Formula & Space group & System & Method & Néel temperature by the fit to orders in HSE06 [K] \\
\hline
Ba3Fe2O6 & I4/mmm & transition: Néel & HSE06 fit to orders, Monte Carlo & 263 \\